ordered Sc₀.₅Ga₀.₅N in P3m1; PBEsol; theoretical band gap: 2.15 eV
Li₂IrGa (110) in F4̄3m, slab thickness = 10.5 Å; r2SCAN; theoretical band gap: 0.00 eV
CaHgF2I2 in R-3m, (11-20) surface, 3.9 Å film; PET-MAD-S 1.6 (machine-learned potential); surface energy: 0.10 J/m2
NbWSi₄ in C2/m, neutral tungsten-on-niobium antisite (W_Nb), relative to the pure elements, supercell of 36 atoms; PBE; formation energy: 0.41 eV